First-principles data

Crystal; Symmetry; System; experimental value; Theory; Remark; Computed energy gap [eV]
AlSb (aluminum antimonide); -; (110)-cut slab, about 8 Å thick; -; hybrid DFT (HSE06); -; 0.0
MoPt2; Immm; (010)-oriented surface, 5.9 Å film; -; DFT (PBE); -; 0.0
Al2GaInO6; R3; -; -; GW (G₀W₀@PBE); -; 4.8
CuSbTi; P6_3/mmc; (10-10)-oriented surface, 7.8 Å film; -; DFT (PBE); -; 0.0
CdI2Mg3N2; Cmm2; -; -; HSE06@PBE; -; 1.7
Al2O3 (aluminum oxide); -; (0001)-cut slab, about 9 Å thick, with Ga for the outermost Al; -; SCAN; -; 4.5
Ag4BrI3; Pm-3m; -; -; PBE0@PBE; -; 1.9
rutile tin dioxide; -; (100)-oriented surface, 12.1 Å film; SnO2 (P42/mnm): band gap 3.7 eV (n-type); hybrid DFT (HSE06); -; 2.7
Ge2SeTe; R3m; (11-20)-oriented surface, 10.1 Å film; -; hybrid DFT (HSE06); -; 0.9
MnBi (manganese bismuth); P6_3/mmc; (11-20)-oriented surface, 4.1 Å film; bulk MnBi (low-temperature phase, NiAs type, P63/mmc): band gap 0 eV (metallic, no gap); DFT-LDA; -; 0.0
Al3AsP2; P3m1; -; -; DFT (PBE); -; 1.4
BCNb2Ta2; P-3m1; (10-10)-oriented surface, 5.4 Å film; -; rev-vdW-DF2; -; 0.0
CsTlClI; P4mm; (110) surface, 3.5 Å film; -; HSE06@PBE; -; 3.6
MoS3SeW; Cm; 2D form, 1 layer; -; HSE06@PBE; -; 2.2
ZnO (zinc oxide); -; -; band gap 3.2 eV (bulk); hybrid DFT (HSE06); -; 2.4
CaAlAs; P3m1; (11-20) surface, 4.0 Å film; -; DFT (PBEsol); -; 0.6
Sb2Se3 (antimony triselenide); Pnma; -; band gap 1.2 eV (orthorhombic, 0 K, approximate); HSE06@PBE; -; 1.2
AlGa2Ta; -; (100)-cut slab, about 8 Å thick; -; DFT (PBEsol); -; 0.0
fcc titanium; -; (001)-oriented surface, 10.1 Å film; bulk Ti (P63/mmc): band gap 0 eV (a metal, no gap); DFT (r2SCAN); -; 0.0
AlGaN10Sc6Y2; P1; -; -; DFT (PBE); -; 0.4
SnSiO4; P-421m; (100) surface, 4.5 Å film; -; HSE06+D3(BJ)-ATM; -; 4.3
wurtzite zinc selenide; -; (10-10)-oriented surface, 13.8 Å film; bulk ZnSe (wurtzite, P63mc): band gap 2.8 eV (300 K, direct); DFT (PBEsol); -; 1.6
Ta2O5 (tantala); Pmmn; -; Ta2O5 (phase not stated): band gap 3.9 eV; GLLB-SC; -; 4.5
IPZr; P3m1; 2D form, 3 layers; -; PBE+D3(BJ); -; 0.0
FeSi2V; P2_1; (001)-oriented surface, 9.1 Å film; -; DFT-LDA; doubtful; 0.0
C11b Cr2Al; I4/mmm; (100) surface, 5.8 Å film; -; DFT (PBEsol); doubtful; 0.0
Ge2N4Si; P2_1/m; -; -; DFT-LDA; -; 3.0
Ca2HfS6Zr; Pmc2_1; -; -; HSE06@PBE; -; 1.5
GeSe2 (germanium diselenide); Fdd2; -; GeSe2 (amorphous): optical gap 2.18 eV (298 K, Tauc gap); PBE0@PBE; -; 3.0
AlBi2GaO6; R3; -; -; DFT (PBE); -; 3.0
BiSbSeTe2; R3m; -; -; r²SCAN+D3(BJ); -; 0.2
Ge2Pd3PtSi2; Pm; -; -; DFT (r2SCAN); -; 0.0